Q: What does ωB97M-V/SMD//B3LYP-D4 give for the first transition state for breaking the Si-N bond of the cluster Si(NH2)3-NH2 (modelling silicon nitride) by acid hydrolysis with H3O⁺ in water (2 further explicit waters, etchant at 1 mol/L, associative path; at this point: Si-O forms)?
A: The Si-N WBO (bond to leaving group) is 0.87, the intrinsic atomic orbital partial charge on the central silicon atom is 1.75 e, the IAO charge q(N) of the leaving atom is -1.04 e and the Wiberg index of the developing Si···O bond is 0.18.